Computed values

MACE-MPA-0 (machine-learned potential) gives NbO6Pb2Ti [P4/mmm] (-1.5% uniaxial strain parallel to [110]) a volume of 13.2 Å^3/atom.